Computed values

rev-vdW-DF2 run on W2MoS4Se2 (Cm), two-dimensional crystal, 1-layer slab finished: ionization energy = 5.75 eV
PW91 run on elpasolite Rb2KCrF6 (110) surface, t_film = 9.5 Å finished: ionization energy = 4.17 eV
PBEsol+D3(BJ) run on β-Si3N4 (0001) surface, t_film = 5.8 Å finished: ionization energy = 6.07 eV
DFT (LDA) run on BaZn2As2 (Pnma), (010) surface, 4.2 Å film finished: ionization energy = 3.99 eV